Q: What does r2SCAN give for the point defect Au_i in tetragonal PbTiO3?
A: The Q_Bader(Au), q = +3 is 1.02 e and the Q_Bader(Au), q = +1 is 0.33 e.